First-principles data

crystal, case, method, remark, Bader charge of Hf (ground state) [e], "Bader charge of Hf (with the core hole, counting its charge) [e]", adsorbate's gain of Bader electrons with the core hole (which overstates the charge transfer)
amorphous HfO2 with 6.7 OH per nm², "Hf atom (in C11H24HfN3; bonded to 3 N and 5 C, and to 2 O of the surface) of reacted HfCp(NMe2)3 (split into C9H17HfN2 (on O) and C2H7N (with H from the slab, with no bond to the surface)), coverage 0.84 per nm²", r2SCAN on r2SCAN+rVV10 geometries, "one small patch, and a learned potential made the glass; other products may be lower", 2.42, 2.40, 0.20